{"formula": "KNaF2", "sg": "No. 123", "xc": "DFT (PBE)", "enthalpy of mixing ΔH_mix from the Fm-3m end members NaF and KF [meV per atom]": 77.05}